First-principles data

surface reaction CoF2_ads → CoF_ads + F_ads on CoSi2(110), Co/Si termination | rev-vdW-DF2 | stretched Co-F bond length in the TS geometry (bond breaking) 2.33 angstrom | rigid-slab imaginary frequency at the first-order saddle point, given as a positive number 219 cm-1 | net adsorbate charge at the transition state from Bader analysis -0.89 e | change in forward activation energy on including zero-point energy -0.02 eV